First-principles data

When a chromium atom occupying a zirconium lattice site in TiZrPb2O6 (R3m) is calculated with G0W0@r2SCAN + r2SCAN relaxation energies (remark: less sure for a partly filled d or f shell; a charge may not be stable; the host's gap is unsure; not converged with the cell's size; not checked against measurements), the transition level above valence band (+2/+1) is 1.26 eV.
We ran DFT (r2SCAN) on an O atom (bonded to 1 In, 2 Ga and 1 Zn; 3.63 Å from the defect) at interstitial H (charge -1; as a hydroxyl; nearest metals Zn at 2.4 Å, Ga at 2.7 Å, In at 2.8 Å, In at 2.9 Å and Zn at 3.3 Å) in amorphous InGaZnO4 (remark: such values missed their lab check; a learned potential made the glass; metals trap two of the electrons, and in HSE06 such forms are almost never as stable as charge +1; includes a lasting rearrangement of the glass) and found that its quadrupole coupling C_Q of ¹⁷O is 2.44 MHz and its field-gradient asymmetry η is 0.60.
When substitutional As at the Ir site 3.5 Å below the Si-terminated IrSi(011) surface (b < a < c setting) is calculated with rev-vdW-DF2 (remark: a whole plane shifted sideways, so it may depend on the slab's size), the height of As above the clean surface's top atoms is -3.31 Å, the displacement of As from the lattice site is 0.38 Å, the distance from As to the nearest Si is 2.52 Å, the distance from As to the nearest Ir is 2.55 Å, the Bader charge of As is -0.03 e and the largest displacement of a host atom is 0.51 Å.
We ran ωB97M-V//ωB97X-D3(BJ) on the electron-attachment-induced cleavage of vapor-phase GeHF2Cl into neutral GeHFCl and the atomic fluorine anion (remark: not checked against measurements) and found that its thermochemical threshold energy at 0 K is 2.00 eV.
We ran r2SCAN + Boltzmann transport with electron-phonon scattering on CdHf (P4/nmm) (remark: this method missed its lab check) and found that its phonon-limited resistivity at 295 K (along a) is 18.6 μΩ cm, its phonon-limited resistivity at 295 K (along c) is 26.6 μΩ cm, its phonon-limited resistivity at 295 K (from the conductivity's mean over directions) is 20.7 μΩ cm and its electron mean free path at 295 K, as ρλ over the phonon-limited resistivity is 7.33 nm.
When the loss of H⁺ from [TiO(C2H5NO2)(H2O)4]²⁺ to form [Ti(C2H5NO2)(OH)3(H2O)2]⁺ in aqueous solution (ligand, in any protonation state: glycinate) is calculated with ωB97M-V/SMD//B3LYP-D4 with 12 explicit outer waters plus a DLPNO-CCSD(T) correction found without them (remark: the same calculation in ωB97M-V/SMD missed its lab check; the method's mean absolute error on like measurements is 1.9 log units), the pKa at 25 °C is 11.7.
When tricarbonyl(2,3-dimethylbutadiene)ruthenium adsorbed on a full inhibitor layer of (dimethylamino)trimethylsilane (bound by SiMe3(NMe2) + H* → SiC3H9* + C2H7N; 0.7 per nm²) on amorphous SiO2 with a methylated surface, used as a model of SiOCH, having 2.8 Si-CH3 and 1.4 OH per square nanometer (1.45 nm² periodic slab model) is calculated with r2SCAN+rVV10 (remark: one patch of a glass that a learned potential made; the slab may have a lower form), the shortest distance from the molecule's O to the surface's Si is 3.23 Å, the height of the precursor's Ru above the undisturbed layer's top heavy atom is -0.2 Å and the net Bader charge of the adsorbed molecule is -0.01 e.
We ran r2SCAN+rVV10 on rescaled rev-vdW-DF2 geometries on a substitutional W atom in the top layer of Pt(111) (remark: the same calculation in rev-vdW-DF2 missed its lab check on pure metals; reference state: run without spin, though it may be magnetic) and found that its segregation energy (from the like site 4.6 Å deep, negative if this site is favored) is 1.14 eV.
When the reaction CoCp(CO)2(g) + 1/2 H2(g) → Co(s) + CpH(g) + 2 CO(g) is calculated with ωB97M(2) with measured sublimation enthalpies (remark: the same calculation in ωB97M-V missed its lab check), the reaction enthalpy at 298 K is 2.96 eV.
We ran transition-state theory on rev-vdW-DF2//r2SCAN+rVV10 on the reaction N-H* + MoCp2H2 → N-MoH2(C5H5)* + CpH (MoCp2H2 = bis(cyclopentadienyl)dihydridomolybdenum) on amorphous Si3N4 with surface densities of 4.3 NH2 and 4.3 NH per nm² (1.16 nm² slab cell, gas phase at 10 Pa) (remark: this method missed its lab check on sticking probabilities; its edge-sharing tetrahedra may be unusually reactive; one patch of a glass that a learned potential made; the slab has a lower form) and found that its Arrhenius activation energy of the reaction from the adsorbed state (250 °C) is 1.97 eV, its log10 of the rate constant of the reaction from the adsorbed state in s⁻¹ (250 °C) is -7.3, its log10 of the reverse rate constant in s⁻¹ (250 °C) is 6.3 and its log10 of the reaction probability per collision (250 °C) is -18.3.
When interstitial Y in diamond cubic Si (Fd-3m) (charge +1, spin 1, about C3v symmetry, nucleus: Si with 4 Si at 2.33 to 2.50 Å and 1 Y at 2.87 Å, 2.87 Å from the atom with the most spin, mean of 3 alike) is calculated with PBEsol on HSE06 geometries (remark: the ground state is unsure), the net spin on the atom (in its Voronoi cell) is 0.093 electrons.
We ran DD-PBE0 on an O vacancy holding two H in amorphous In-Ga-Zn oxide (In:Ga:Zn = 4:1:1) (mean over sites, Fermi level at the conduction band minimum, against ½O2 and ½H2) (remark: a learned potential made the glass; not checked against measurements) and found that its formation energy (charge +2) is 2.63 eV and its formation energy (charge 0) is 3.88 eV.